the reaction Si3H8* → SiH3SiH2* + SiH3* on Ni/Si-terminated NiSi(111) precovered with 1.9 dmap per nm², 1.54 nm² cell, dmap: 1-dimethylamino-2-propoxide
functional: harmonic transition-state theory on RPBE//rev-vdW-DF2
remark: the layer has a lower arrangement that the search missed; getting through the layer probably has a higher barrier; only an estimate, as no saddle converged
common logarithm of the rate constant of the back reaction in s⁻¹ per site, at 300 °C and unit coverages: -7.2
log10 of the reactive uptake coefficient at 300 °C, excluding site blocking by the layer: -20.8